r2SCAN+rVV10 gives the 121Sb Mössbauer spectrum of Y2PtSb (space group Amm2) a Sb Mössbauer shift δ (w.r.t. InSb) of 1.81 mm/s, an eQV_zz(Sb) of 4.09 mm/s, an antimony electric field gradient (Vzz) of -9.32 ×10²¹ V/m² and a Sb quadrupolar asymmetry parameter ηQ of 0.35.

r2SCAN+rVV10 predicts that the 121Sb Mössbauer spectrum of Y6Si2SbSe3 (space group C2/m) has a Sb Mössbauer shift δ (w.r.t. InSb) of 1.57 mm/s, an eQV_zz(Sb) of -0.76 mm/s, an antimony electric field gradient (Vzz) of 1.73 ×10²¹ V/m² and a Sb quadrupolar asymmetry parameter ηQ of 0.01.

r2SCAN+rVV10 predicts that the 121Sb Mössbauer resonance in monoclinic Y6Sb2Te3S (space group C2/m, monoclinic) has a Sb Mössbauer shift δ (w.r.t. InSb) of 1.68 mm/s, an eQV_zz(Sb) of -0.92 mm/s, an antimony electric field gradient (Vzz) of 2.11 ×10²¹ V/m² and a Sb quadrupolar asymmetry parameter ηQ of 0.80.

r²SCAN predicts that the 121Sb Mössbauer resonance in cubic NaSbO3 (space group Fd-3m, cubic) has a Sb Mössbauer shift δ (w.r.t. InSb) of 8.64 mm/s, an eQV_zz(Sb) of -0.36 mm/s, an antimony electric field gradient (Vzz) of 0.83 ×10²¹ V/m² and a Sb quadrupolar asymmetry parameter ηQ of 0.00.

r²SCAN predicts that the 121Sb Mössbauer resonance in hexagonal Al3Ti10Sb3 (space group P-62m, hexagonal) has a Sb Mössbauer shift δ (w.r.t. InSb) of 2.27 mm/s, an eQV_zz(Sb) of 5.02 mm/s, an antimony electric field gradient (Vzz) of -11.4 ×10²¹ V/m² and a Sb quadrupolar asymmetry parameter ηQ of 0.90.

r2SCAN+rVV10 predicts that the 121Sb Mössbauer spectrum of LaPdSb (space group P63/mmc) has a Sb Mössbauer shift δ (w.r.t. InSb) of 2.01 mm/s, an eQV_zz(Sb) of 4.14 mm/s, an antimony electric field gradient (Vzz) of -9.43 ×10²¹ V/m² and a Sb quadrupolar asymmetry parameter ηQ of 0.00.

r²SCAN predicts that the 121Sb Mössbauer spectrum of NiGaSb (space group F-43m) has a Sb Mössbauer shift δ (w.r.t. InSb) of 0.37 mm/s and an eQV_zz(Sb) of 0.00 mm/s.

r²SCAN gives the 121Sb Mössbauer resonance in orthorhombic AgCa2SbS4 (space group Fmm2, orthorhombic) a Sb Mössbauer shift δ (w.r.t. InSb) of -5.68 mm/s, an eQV_zz(Sb) of 7.97 mm/s, an antimony electric field gradient (Vzz) of -18.2 ×10²¹ V/m² and a Sb quadrupolar asymmetry parameter ηQ of 0.60.

r²SCAN gives the 121Sb Mössbauer resonance in monoclinic RuSbO4 (space group P21/c, monoclinic) a Sb Mössbauer shift δ (w.r.t. InSb) of 6.04 mm/s, an eQV_zz(Sb) of 3.60 mm/s, an antimony electric field gradient (Vzz) of -8.20 ×10²¹ V/m² and a Sb quadrupolar asymmetry parameter ηQ of 0.18.

r2SCAN+rVV10 predicts that the 121Sb Mössbauer spectrum of Cs2K3CuSb2 (space group R-3m) has a Sb Mössbauer shift δ (w.r.t. InSb) of 1.19 mm/s, an eQV_zz(Sb) of -1.04 mm/s, an antimony electric field gradient (Vzz) of 2.36 ×10²¹ V/m² and a Sb quadrupolar asymmetry parameter ηQ of 0.00.

r2SCAN+rVV10 gives the 121Sb Mössbauer resonance in rhombohedral Ag3Cs3Sb2 (space group R-3m, rhombohedral) a Sb Mössbauer shift δ (w.r.t. InSb) of 0.86 mm/s, an eQV_zz(Sb) of -2.20 mm/s, an antimony electric field gradient (Vzz) of 5.02 ×10²¹ V/m² and a Sb quadrupolar asymmetry parameter ηQ of 0.00.

r2SCAN+rVV10 predicts that the 121Sb Mössbauer resonance in triclinic K2RbSbBr8 (space group P-1, triclinic) has a Sb Mössbauer shift δ (w.r.t. InSb) of 0.19 mm/s, an eQV_zz(Sb) of 2.98 mm/s, an antimony electric field gradient (Vzz) of 6.80 ×10²¹ V/m² and a Sb quadrupolar asymmetry parameter ηQ of 0.99.